Computed values

We ran HSE06 on ZrMoSi6 (space group P4/mmm, tetragonal) and found that its energy of formation is 0.09 eV/atom. We ran r2SCAN on BaSrPb2O6 (space group Imm2) and found that its energy of formation is -1.91 eV/atom. We ran r2SCAN on BaCoO2 (space group Cmcm, orthorhombic) and found that its energy of formation is -1.97 eV/atom. When TiZnIn2 (space group P4/mmm, tetragonal) is calculated with RPA@r2SCAN, the energy of formation is -0.15 eV/atom.